DFT results

[r²SCAN+rVV10] α-AlF3(01-12) carrying one AlF3 adspecies, reaction Al* + 3 F* + H(Me2amd)(g) → AlF2(Me2amd)(g) + HF(g) (Me2amd = N,N'-dimethylacetamidinate) at the added Al atom (originally bonded to 5 F), 1.92 nm² slab cell (remark: this method missed its lab check on which materials etch): energy change of the overall reaction per etched atom = 3.10 eV
[rev-vdW-DF2//r²SCAN+rVV10] bare Ru(0001), Hf(NO3)4 adsorbed on a full inhibitor layer of acetic acid (bound by AcOH → C2H3O2* + ½ H2; 7.6 per nm²), less one molecule per cell,, 1.57 nm² cell (remark: not checked against measurements; the adsorbed precursor has a lower state, perhaps behind a barrier; the adsorbed precursor is ionized, so this holds only at about one per cell): molecular adsorption energy, E(surface + molecule) − E(surface) − E(molecule) = -0.80 eV
[PW6B95-D3(BJ)//ωB97X-D3(BJ)] gas-phase abstraction reaction of H atoms with AlH(CH3)2 to give AlH(CH2)(CH3) and H2 (remark: the same calculation in ωB97M-V missed its lab check on activation energies): enthalpy of activation at 298 K (doublet pathway, from separated reactants) = 20.1 kJ mol⁻¹
[RPBE on r²SCAN geometries] Cu in Fm-3m, No. 225, helium interstitial at an intrinsic-type stacking fault with (111) fault plane (remark: not checked against measurements): segregation energy at the lowest-energy site in the fault (negative = bound) = -0.046 eV
[LAK + defect scattering theory] Al in Fm-3m, No. 225, substitutional tellurium: Δρ_0/c in the dilute limit = 2.38 μΩ cm per at.%
[HSE06] oxygen vacancy (V_O) close to the interface between amorphous Al2O3 and amorphous InGaZnO4, 5.1 Å into the amorphous Al2O3 from interface 2, total charge +1, reaction: H in the O vacancy → the vacancy + H on a nearby anion (remark: one path at one site in one model; not checked against measurements): E_a (forward) = 1.94 eV, reverse reaction barrier = 0.44 eV, reaction energy (negative = exothermic) = 1.50 eV
[transition-state theory with Eckart tunneling on r²SCAN-D4//ωB97X-D3(BJ)] metathesis reaction SiBr4 + BH3 → SiHBr3 + BH2Br in the gas phase (remark: not checked against measurements): log10 rate constant (cm3 molecule-1 s-1, 100 °C, high-P limit) = -19.4, log10 rate constant (cm3 molecule-1 s-1, 200 °C, high-P limit) = -18.0, log10 rate constant (cm3 molecule-1 s-1, 300 °C, high-P limit) = -17.0, log10 rate constant (cm3 molecule-1 s-1, 400 °C, high-P limit) = -16.4
[PBEsol ΔSCF on r²SCAN+rVV10 geometries] adsorbate-free Si(100) with buckled Si-Si dimers in a p(2×2) arrangement, O atom (bonded to 2 Si of the surface) of reacted N2O (split into N2 (with no bond to the surface) and O (on Si)), surface coverage 0.85 nm⁻² (remark: other products may be lower): O 1s BE (vs. E_vac of the adsorbate-free surface, one-point calibration to experiment) = 536.23 eV
[HSE06 on r²SCAN geometries] amorphous indium gallium oxide with an atomic In:Ga ratio of 1:5, Ga atom (neighbours O at 1.89, 1.92, 2.02 and 2.04 Å; nearest metal Ga at 3.08 Å; 1.86 Å from the defect) with the most spin in its sphere at an O vacancy (charge +1; the missing O was bonded to 1 In and 2 Ga; nearest metals Ga at 1.9 Å, In at 2.2 Å, Ga at 2.4 Å, Ga at 3.4 Å and Ga at 3.7 Å) (remark: a learned potential made the glass; this form is never the stable one in HSE06): spin-up minus spin-down s-electron count in the atomic PAW sphere = 0.105 electrons, p-orbital spin population in the atom's PAW sphere = 0.085 electrons, n_d↑ − n_d↓ in the atom's PAW sphere = 0.011 electrons
[r²SCAN+rVV10] tetragonal (P42/nmc) phase of ZrO2 doped with Zn on 3.12% of cation sites, with 1.56% of the O sites vacant for charge compensation, epitaxially strained to the (001) plane of the polar phase at 0% biaxial strain, in its own lowest-energy orientation, single Zr31ZnO63 SQS: Born effective charge Z* of Zn (average) = 2.33 e, Born effective charge Z* of Zr (average) = 5.40 e, Born effective charge Z* of O (average) = -2.69 e
[scalar-relativistic CCSD(T)] free pair of neutral barium and lead atoms, pair energy minus the sum of the isolated-atom energies, lowest state found (remark: not checked against measurements): pair interaction energy at an interatomic distance of 1.1 Å = 258.1 eV
[r²SCAN ΔSCF on HSE06 geometries] amorphous Al2O3 with an amorphous HfO2 overlayer, O atom (bonded to 3 Hf at 2.03 to 2.12 Å; 2.8 Å from the defect's centre; 5.8 Å into the amorphous HfO2 from the interface) at interstitial H (charge -1; 4.2 Å into the amorphous HfO2 from the interface) in a stack (remark: atoms' shifts narrowly missed their lab check; one small model of the interface; includes a wider rearrangement of the stack): O 1s core-level shift with respect to the mean binding energy in the interior of a-HfO2 without the defect = -0.28 eV
[a collision-limit estimate on CCSD(T)//PBE0-D3(BJ)] gas-phase reaction AsH3 → AsH2 + H (remark: not checked against measurements): log10 of an upper bound on the high-pressure rate constant in s⁻¹ at 200 °C = -17.4, log10 of an upper bound on the high-pressure rate constant in s⁻¹ at 300 °C = -11.4, log10 of an upper bound on the high-pressure rate constant in s⁻¹ at 400 °C = -7.2
[HSE06 on r²SCAN geometries] amorphous In2O3, O atom (neighbours In at 2.06 Å (which has 4 O), In at 2.21 Å (4 O), In at 2.24 Å (5 O); 2.84 Å from the defect) at an O vacancy (charge 0; the missing O was bonded to 3 In; nearest metals In at 1.7 Å, In at 2.0 Å, In at 2.6 Å, In at 3.8 Å and In at 3.8 Å) (remark: such values missed their lab check; a learned potential made the glass; it may ionize in a larger cell): C_Q(¹⁷O) = 5.54 MHz, electric field gradient asymmetry parameter = 0.26
[r²SCAN] GaSb in F-43m, No. 216, glide on (110) with slip vector 1/2[1-10]: length of the slip vector, b = 4.336 angstrom
[r²SCAN] wurtzite GaN in P63mc, interstitial H next to interstitial N, charge +1, C1 symmetry, local vibrational mode: the highest of 7, mainly a stretch of N-H: harmonic vibrational frequency = 3175 cm-1, harmonic wavenumber with deuterium substituted for the hydrogen atom of the defect = 2317 cm-1, harmonic LVM frequency (defect nitrogen as ¹⁵N instead of ¹⁴N) = 3169 cm-1
[r²SCAN] rock-salt TiC in Fm-3m, No. 225, scandium atom occupying a titanium lattice site (remark: not checked against measurements): diagonal component of the isotropic elastic dipole tensor, P_11 = P_22 = P_33 (positive for lattice expansion) = 7.0 eV
[r²SCAN] one hydrogen atom introduced into the amorphous TiSi structure, ensemble average over cells, no zero-point contribution (remark: not checked against measurements; for H in metallic glasses such barriers are mostly above the measured ones; a learned potential made the glass): E_a,perm (per atom, vs. H2 gas) = 0.65 eV, diffusivity activation energy (E_a) = 1.15 eV
[PBEsol] β-Si3N4 in P6_3/m, No. 176, chromium interstitial, lowest-energy structure on the migration pathway (remark: the supercell may bias an open shell's anisotropy; not checked against measurements): minimum eigenvalue of the elastic dipole tensor P(q = +2), electron chemical potential at the VBM (positive for a defect that expands the host) = -1.2 eV, median eigenvalue of P_ij for q = +2 and E_F = E_v (positive = lattice expansion) = 1.3 eV, maximum principal elastic dipole, charge +2, E_F − E_VBM = 0 (positive for expansion) = 8.4 eV
[B3LYP-D4/C-PCM] the first transition state in the aqueous cleavage of the Ga-Sb bond of GaCl2(H2O)-SbH2 (a cluster model of GaSb) by acid hydrolysis with H3O⁺, 3 further explicit waters, etchant at 1 mol/L, hydrolysis; at this point: 2 H transfers: internuclear distance of the scissile Ga–Sb bond to the leaving group = 2.620 angstrom, absolute value of the imaginary frequency = 599 cm-1
[transition-state theory on HSE06-D3(BJ) on r²SCAN+rVV10 geometries] one Ar atom on free-standing graphene with a divacancy whose 4 rim atoms are replaced by O (remark: not checked against measurements; rough, by a factor of ten or more; no tunnelling): log10 of the permeation rate per pore in s⁻¹ from the gas at 1 bar and 25 °C = -94.6, log10 of the permeation rate per pore in s⁻¹ from the gas at 1 bar and 400 °C = -38.7
[B2GP-PLYP-D3(BJ)//ωB97X-D3(BJ)] gas-phase dissociative ionization e⁻ + BMe(OMe)2 → BMe(OMe) + OCH3⁺ (rearranged) + 2 e⁻ (remark: not checked against measurements): thermochemical threshold E_th(0 K) = 12.87 eV
[RPBE + Boltzmann transport] L12 Ga3Lu (remark: the same calculation in r2SCAN missed its lab check): electron mean free path λ at 295 K, from the ρλ product and the phonon-limited resistivity = 6.67 nm, electronic mean free path at 295 K, weighted by contribution to the current = 7.38 nm
[rev-vdW-DF2 on r²SCAN+rVV10 geometries] lone Ru adatom on a suspended 1H-MoS2 sheet, one layer thick, with a 21.8° tilt boundary of pentagons and heptagons with Mo-Mo bonds (remark: not checked against measurements; assumes that the spin changes freely; leaving the opening costs more): penetration barrier through the sheet from the landing site = 1.10 eV
[RPBE] a 4-atom In cluster on Ta(110), lowest form found, unreacted with the surface (remark: the same calculation in r2SCAN+rVV10 missed its lab check): E_b/n relative to isolated adatoms (positive = attractive) = 0.13 eV, energy cost of splitting off one atom as an isolated adatom = 0.17 eV, E_b = (E_slab + n E_atom − E_cluster/slab)/n = 2.54 eV, ΔE of fission into supported clusters of size 2 and 2 = 0.29 eV
[HSE06 on r²SCAN geometries] a-InGaZnO4 (low density, 5.53 g/cc), Zn atom (bonded to 3 O and 1 H; to 4 O without the defect; 1.72 Å from the defect) at an O vacancy holding one H (charge -1; as H on metal; the missing O was bonded to 1 In, 1 Ga and 2 Zn; nearest metals Ga at 1.9 Å, Zn at 2.0 Å, In at 2.2 Å, Zn at 2.7 Å and Ga at 3.5 Å) (remark: such values missed their lab check; a learned potential made the glass; it may ionize in a larger cell; metals trap two of the electrons, and in HSE06 such forms are almost never as stable as charge +1; the sign means little, as η is near 1): ⁶⁷Zn quadrupole coupling constant (C_Q) = 17.3 MHz
[RPBE//rev-vdW-DF2] the reaction CH3CH2CH2C* → CH3CH2CHC* + H* on Al/Ni-terminated NiAl(110) (remark: not checked against measurements): Δ_rE for separately adsorbed species = 0.34 eV
[HSE06 on r²SCAN geometries] non-crystalline In–Ga–Zn oxide with [In]:[Ga]:[Zn] = 2:2:1, O atom (bonded to 2 In and 1 Ga; to 3 In and 1 Ga without the defect; 3.77 Å from the defect) at interstitial H (charge -1; as a hydroxyl; nearest metals Ga at 2.4 Å, In at 2.4 Å, Zn at 2.5 Å, Zn at 2.7 Å and In at 3.1 Å) (remark: such values missed their lab check; a learned potential made the glass; metals trap two of the electrons, and in HSE06 such forms are almost never as stable as charge +1; includes a lasting rearrangement of the glass): C_Q(¹⁷O) = 5.24 MHz
[harmonic transition-state theory on RPBE//rev-vdW-DF2] SiCl2(CH3)2* → SiCl2CH3* + CH3* on W(110) (remark: a lower path, on which other bonds change too, may exist): base-10 logarithm of the per-site reverse rate constant in s⁻¹ at 300 °C and unit coverages = -8.4, log10 of the probability of reaction per surface impingement from the gas at 300 °C = -18.0
[HSE06 on r²SCAN geometries] non-crystalline In–Ga–Zn oxide with [In]:[Ga]:[Zn] = 10:1:1, In atom (bonded to 5 O; to 4 O without the defect; 3.19 Å from the defect) at an O vacancy (charge 0; the missing O was bonded to 3 In; nearest metals In at 1.4 Å, In at 2.1 Å, In at 2.2 Å, In at 3.2 Å and In at 3.6 Å) (remark: such values missed their lab check, which had only other elements; a learned potential made the glass): ¹¹⁵In nuclear quadrupole coupling constant (C_Q) = 297 MHz
[binary-encounter-Bethe (BEB) theory on Hartree-Fock orbitals with an ωB97M-V threshold] gaseous BOF, name: fluorooxoboron (remark: not checked against measurements): electron-impact total ionization cross section (TICS) at 200 eV = 3.36 Å², electron-impact total ionization cross section (TICS) at 500 eV = 2.17 Å², electron-impact total ionization cross section (TICS) at 1000 eV = 1.37 Å²
[r²SCAN+rVV10] hydroxylated monoclinic HfO2(-111), with 2.3 terminal OH and 2.3 bridging OH per nm², band of the C-C stretch of CH bonded to two C (mixed with the bend of CH bonded to two C; the highest in wavenumber of 3 such; 2 modes per cell) at the reacting site after the step OH* + aniline → NHPh* + H2O, 1.3 nm² cell (remark: such values missed their lab check in r2SCAN+rVV10; the product may have lower forms): harmonic wave number of the lowest-energy mode in the band = 1599 cm-1, upper end of the band's harmonic frequency range = 1624 cm-1